| Formula | Space group | System | Method | Hole mass (harmonic mean over directions) [m_e] |
|---|---|---|---|---|
| HfSSe | P2/m | sheet, 2 layers | r²SCAN+D3(BJ) | 0.209 |
| rhombohedral AlGa3In2O12Y2 | R3 | - | DFT (PBE) | 1.952 |